Simulation summary

Within DFT-r2SCAN, the Mo_Cu-C_i pair in cubic Cu (No. 225) (cell with 108 lattice sites, defect–defect distance 1.88 Å, 4 bridging host atoms, C 5-fold coordinated to Cu) (remark: not checked against measurements) is found to have a binding energy (positive for attraction) of 1.282 eV.